formula	case	functional	remark	result
amorphous In-Ga-Zn oxide (In:Ga:Zn = 2:3:1)	Zn atom (neighbours O at 1.93, 2.02, 2.04, 2.05 and 2.28 Å; nearest metal Ga at 2.67 Å; 5.21 Å from the defect) at an O vacancy holding one H (charge 0; as H on metal; the missing O was bonded to 1 In, 1 Ga and 1 Zn; nearest metals In at 1.9 Å, Zn at 2.1 Å, Ga at 2.3 Å, In at 3.3 Å and In at 3.4 Å)	LAK on r²SCAN geometries	a learned potential made the glass; it may ionize in a larger cell; this form is never the stable one in HSE06	s-orbital spin population in the atom's PAW sphere 0.003 electrons; p contribution to the atom's net spin in its projector augmented-wave (PAW) sphere 0.003 electrons; d-orbital spin population in the atom's PAW sphere 0.001 electrons
am-InGaZnO4	O atom (neighbours Ga at 1.89 Å (which has 4 O), Zn at 1.98 Å (4 O), Zn at 2.15 Å (5 O); H at 2.23 Å; 2.23 Å from the defect) with the most spin in its sphere at interstitial H (charge 0; as H on metal; nearest metals Zn at 1.7 Å, Ga at 2.2 Å, Zn at 2.8 Å, Ga at 2.8 Å and Ga at 3.0 Å)	HSE06 on r²SCAN geometries	a learned potential made the glass; this form is never the stable one in HSE06	s-orbital spin population in the atom's PAW sphere 0.007 electrons; p contribution to the atom's net spin in its projector augmented-wave (PAW) sphere 0.239 electrons
In-Ga-Zn oxide (amorphous, 1:3:6 metal atomic ratio)	Zn atom (neighbours O at 1.92, 1.93, 2.13 and 2.18 Å; nearest metal Zn at 2.86 Å; 2.14 Å from the defect) at an O vacancy (charge +1; the missing O was bonded to 1 Ga and 3 Zn; nearest metals Ga at 1.8 Å, Zn at 1.9 Å, Zn at 2.1 Å, Zn at 2.6 Å and Ga at 3.1 Å)	DFT-r2SCAN	a learned potential made the glass; this form is never the stable one in HSE06	s-orbital spin population in the atom's PAW sphere 0.008 electrons; p contribution to the atom's net spin in its projector augmented-wave (PAW) sphere 0.005 electrons; d-orbital spin population in the atom's PAW sphere 0.005 electrons
am-Ga2O3	H atom (neighbours Ga at 1.58 Å (which has 3 O); nearest O at 2.79 and 2.94 Å) at an O vacancy holding one H (charge 0; as H on metal; the missing O was bonded to 3 Ga; nearest metals Ga at 1.9 Å, Ga at 2.0 Å, Ga at 2.4 Å, Ga at 3.4 Å and Ga at 3.6 Å)	HSE06 on r²SCAN geometries	a learned potential made the glass; it may ionize in a larger cell; this form is never the stable one in HSE06	s-orbital spin population in the atom's PAW sphere -0.010 electrons